Task: estimate the HSE result for tetragonal Ru₄FeGa₅ [P4/mmm].
Answer: DOS within ~0.2 eV of E_F 0.341 states/eV per atom, spin polarization near the Fermi level -18.67 % and largest on-site spin moment 2.598 μB

Task: estimate the r²SCAN result for the trigonal Ir₇Rh₂(101̄0) surface [P3̄1m] (8.1 Å film) (remark: doubtful).
Answer: DOS within ~0.2 eV of E_F 1.197 states/eV per atom

Q: What does HSE give for the trigonal CoNi₃Cu₂(0001) surface [P3̄m1] (18.2 Å film)?
A: The DOS within ~0.2 eV of E_F is 0.256 states/eV per atom, the spin polarization near the Fermi level is 3.43 % and the largest on-site spin moment is 2.176 μB.

Q: What does HSE give for a (100)-oriented film of IrB (iridium monoboride) (about 8 Å thick, with Rh for the outermost Ir)?
A: The DOS within ~0.2 eV of E_F is 0.391 states/eV per atom.

Task: estimate the GGA-PBEsol result for the monoclinic Co₃PdNi₆(010) surface [P2₁/m] (7.0 Å film).
Answer: DOS within ~0.2 eV of E_F 1.312 states/eV per atom, spin polarization near the Fermi level -80.43 % and largest on-site spin moment 1.941 μB

Q: What does r²SCAN give for the monoclinic Y₂IrNi(010) surface [P2₁/m] (8.1 Å film)?
A: The DOS within ~0.2 eV of E_F is 0.619 states/eV per atom.

Q: What does HISS give for tetragonal Co₃PdNi₂ [P4/mmm]?
A: The DOS within ~0.2 eV of E_F is 0.431 states/eV per atom, the spin polarization near the Fermi level is -52.87 % and the largest on-site spin moment is 2.276 μB.

Task: estimate the r2SCAN+rVV10 result for the tetragonal AuCu₃Al₂(001) surface [I4₁/amd] (5.7 Å film) (remark: doubtful).
Answer: DOS within ~0.2 eV of E_F 0.262 states/eV per atom

Task: estimate the LDA result for the cubic TiAuZn₂(110) surface [F4̄3m] (11.0 Å film).
Answer: DOS within ~0.2 eV of E_F 0.518 states/eV per atom

Q: What does WC give for the (001) surface of Mg2Rh [Cmcm] (13.4 Å film)?
A: The DOS within ~0.2 eV of E_F is 0.348 states/eV per atom.

Task: estimate the GGA-PBEsol result for the rhombohedral SrIr₂CuGa₄(112̄0) surface [R3̄m] (6.3 Å film).
Answer: DOS within ~0.2 eV of E_F 0.548 states/eV per atom

Q: What does HSEsol give for the (001) surface of Pd5AuAl6 [P2/m] (6.5 Å film)?
A: The DOS within ~0.2 eV of E_F is 0.342 states/eV per atom.

Task: estimate the HSE result for the hexagonal MnRhAs(112̄0) surface [P6₃mc] (8.1 Å film).
Answer: DOS within ~0.2 eV of E_F 0.333 states/eV per atom, spin polarization near the Fermi level 8.11 % and largest on-site spin moment 4.226 μB

Task: estimate the HSE result for the orthorhombic Zr₂Co₂Sn(110) surface [Cmmm] (3.7 Å film) (remark: doubtful).
Answer: DOS within ~0.2 eV of E_F 0.587 states/eV per atom

Task: estimate the LDA result for the triclinic TaW(100) surface [P1̄] (10.5 Å film).
Answer: DOS within ~0.2 eV of E_F 0.937 states/eV per atom

Q: What does HSE give for orthorhombic Ag₅Sn [Cmmm]?
A: The DOS within ~0.2 eV of E_F is 0.233 states/eV per atom.

Q: What does HSE give for the tetragonal TaCu(001) surface [P4/nmm] (15.1 Å film)?
A: The DOS within ~0.2 eV of E_F is 0.895 states/eV per atom.

Task: estimate the r2SCAN+rVV10 result for the (11-20) surface of V3Cr4 [R3m] (8.1 Å film).
Answer: DOS within ~0.2 eV of E_F 0.923 states/eV per atom

Task: estimate the HSE result for the tetragonal BaAuSn₃(100) surface [I4mm] (7.5 Å film) (remark: doubtful).
Answer: DOS within ~0.2 eV of E_F 0.438 states/eV per atom

Task: estimate the optB88-vdW result for rhombohedral BaPtAl₂ [R3m].
Answer: DOS within ~0.2 eV of E_F 0.693 states/eV per atom and ⟨v_F⟩ 3.675 10⁵ m/s

Task: estimate the r²SCAN result for the tetragonal ScPd₇Ge₂(100) surface [I4/mmm] (6.0 Å film).
Answer: DOS within ~0.2 eV of E_F 0.381 states/eV per atom

Task: estimate the HSE12 result for the hexagonal V₄AgGaC₂(112̄0) surface [P6̄m2] (7.2 Å film).
Answer: DOS within ~0.2 eV of E_F 0.295 states/eV per atom

Task: estimate the GGA-PBEsol result for the hexagonal LaYNi₄Sn₂(112̄0) surface [P6̄m2] (8.7 Å film).
Answer: DOS within ~0.2 eV of E_F 0.723 states/eV per atom

Task: estimate the GGA-PBEsol result for the hexagonal ZrCu₂Ga(101̄0) surface [P6₃/mmc] (7.2 Å film).
Answer: DOS within ~0.2 eV of E_F 0.563 states/eV per atom

Q: What does r²SCAN give for a (110)-oriented film of WNi₂ (about 11 Å thick ({111} on the underlying cubic axes), with Pd for the outermost Ni)?
A: The DOS within ~0.2 eV of E_F is 0.674 states/eV per atom.

Q: What does optB88-vdW give for the orthorhombic Pd₄BiAs₃(010) surface [Imm2] (12.0 Å film)?
A: The DOS within ~0.2 eV of E_F is 0.543 states/eV per atom.

Task: estimate the HSE result for the orthorhombic V₃Ru₅(100) surface [Pbam] (7.8 Å film).
Answer: DOS within ~0.2 eV of E_F 0.470 states/eV per atom

Task: estimate the r2SCAN+SOC result for the tetragonal ScZr₄Cu(110) surface [P4/mmm] (8.9 Å film).
Answer: DOS within ~0.2 eV of E_F 1.321 states/eV per atom

Task: estimate the TM result for a (10-10) film of CoPd (about 9 Å thick ({211} on the underlying cubic axes)).
Answer: DOS within ~0.2 eV of E_F 1.187 states/eV per atom, spin polarization near the Fermi level -56.60 % and largest on-site spin moment 1.983 μB

Task: estimate the r²SCAN result for the tetragonal ZrAg₂In(110) surface [P4mm] (6.8 Å film).
Answer: DOS within ~0.2 eV of E_F 0.613 states/eV per atom

Q: What does r²SCAN give for the hexagonal NiSn₃(0001) surface [P6₃/m] (4.0 Å film)?
A: The DOS within ~0.2 eV of E_F is 1.085 states/eV per atom.

Task: estimate the GGA-PBEsol result for the monoclinic Fe₄Pt₂Pd₃(100) surface [C2/m] (4.0 Å film).
Answer: DOS within ~0.2 eV of E_F 1.073 states/eV per atom, spin polarization near the Fermi level -63.19 % and largest on-site spin moment 3.248 μB